DFT results

gaseous bis(tert-butyl)tellurium (Te(tBu)2), Te atom (bonded to 2 C), free molecule by HSE06 ΔSCF on r²SCAN+rVV10 geometries (remark: its lab check passed, but lacked some of these elements; its calibration, in a metal, may not carry over) => EB(Te 3d5/2) (E_vac = 0, calibrated to one experimental line) 578.74 eV